[DFT (LDA)] MnP (manganese phosphide), (100) slab, ca. 8 Å thick, outermost phosphorus exchanged for tellurium: magnetization M = 1.1 μ_B/atom